| Compound | System | Functional | Remark | Mo 3d5/2 BE (vs. E_F, one-point calibration to experiment) [eV] | Mo 3d5/2 relative binding energy (substrate line set to zero) [eV] |
|---|---|---|---|---|---|
| Mo(110), with half a layer of O in threefold hollows (2×1) | surface Mo atom (bonded to O and 10 Mo, and to O of the adsorbate; 1.1 Å below the adsorbate-free surface's top heavy atom) beside intact adsorbed H2O2, coverage 0.89 per nm² | PBEsol ΔSCF on r2SCAN+rVV10 geometries | at best metastable, as a reacted form is lower | 228.05 | 0.15 |